First-principles data

crystal	symmetry	theory	result
TlYI4	P-1, no. 2	r2SCAN	formation enthalpy -1.3 eV per atom
HgZrTeO6	P4_2nm, no. 102	r2SCAN+rVV10	shear modulus G 58 GPa; Young's modulus (Y) 157 GPa
RaUN3	Pm-3m, no. 221	PBE	theoretical band gap 0.0 eV
NiFeVO5	C2/c, no. 15	PBE+U	formation enthalpy -1.9 eV per atom